Simulation summary

IrRu2CoSc2 [C2/m]; r2SCAN meta-GGA; mean interatomic distance between ruthenium and its 6 nearest neighbouring atoms 2.551 Å; mean interatomic distance between cobalt and its 6 nearest neighbouring atoms 2.511 Å